First-principles data

With rev-vdW-DF2, we obtain for CH3CH2OH(ad) on a Ru(0001) slab preloaded with 2.5 acac ligands per nm² (1.59 nm² cell, acac: acetylacetonate) (remark: this method missed its lab check on clean surfaces; the clean surface's cell may differ in width) a weakening of adsorption relative to the clean surface (positive if weaker) of -0.05 eV.
Calculations on a pair made of tin-site aluminum and tin-site aluminum in cassiterite (tin dioxide) (charge 0, spin 1, about C1 symmetry, nucleus: Al with 6 O at 1.84 to 2.12 Å, part of the defect, 2.12 Å from the atom with the most spin) with PBEsol on HSE06 geometries (remark: not a gapped ground state in this method; the isotropic part lacks core polarization) yield a ²⁷Al isotropic hyperfine coupling constant of -12.5 MHz and an axial part b of the aluminum-27 hyperfine interaction (A∥ = A_iso + 2b) of -0.24 MHz.